Simulation summary

Task: estimate the r²SCAN result for ordered La2Zr1.5Ti0.5BiSb in C2.
Answer: average Ti-site bond length (8 nearest neighbors) 3.095 angstrom

Q: What does r²SCAN give for FeTiTa4 in C2/m?
A: The average Ti-site bond length (8 nearest neighbors) is 2.801 angstrom.